Computed values

We ran r2SCAN+rVV10 on the reaction O-H* + ZnEt2 → O-ZnEt* + C2H6 (first ligand exchange) on hydroxylated β-Ga2O3(010), with 5.8 terminal OH and 5.8 bridging OH per nm² (in-plane supercell area of 1.37 nm²) and found that its H-C distance at the transition state (a bond that the reaction forms) is 1.46 Å, its Zn-O distance at the transition state (a bond that the reaction forms) is 2.98 Å, its O-H distance at the transition state (a bond that the reaction breaks) is 1.21 Å, its Zn-C distance at the transition state (a bond that the reaction breaks) is 2.11 Å and its lower bound on the transition state's imaginary frequency is 988 cm-1.

We ran r2SCAN+rVV10 on the reaction O-AlEt2* + H2O → O-AlEt(OH)* + C2H6 (co-reactant's ligand exchange; following O-H* + AlEt3 → O-AlEt2* + C2H6; the grafted Al is bonded to one O and one OH of the surface) on hydroxylated m-HfO2(-111) surface with 2.3 nm⁻² terminal and 2.3 nm⁻² bridging OH (in-plane supercell area of 1.31 nm²) and found that its H-C distance at the transition state (a bond that the reaction forms) is 1.37 Å, its Al-O distance at the transition state (a bond that the reaction forms) is 3.06 Å, its O-H distance at the transition state (a bond that the reaction breaks) is 1.26 Å, its Al-C distance at the transition state (a bond that the reaction breaks) is 2.14 Å and its lower bound on the transition state's imaginary frequency is 947 cm-1.

When the reaction NH3(g) + CH3* → NH2* + CH4(g) (exchange with a surface group; the molecule's H atom bonds to the surface group's C atom, and the rest of the molecule stays on the surface) at a surface Ga atom on otherwise unpassivated GaN(10-10) surface (adjacent N-H group, surface supercell of 1.32 nm²) is calculated with r2SCAN+rVV10 (remark: the saddle covers only a later part of the step), the H-C distance at the transition state (a bond that the reaction forms) is 1.32 Å, the N-H distance at the transition state (a bond that the reaction breaks) is 1.45 Å, the Ga-C distance at the transition state (a bond that the reaction breaks) is 3.85 Å and the lower bound on the transition state's imaginary frequency is 1113 cm-1.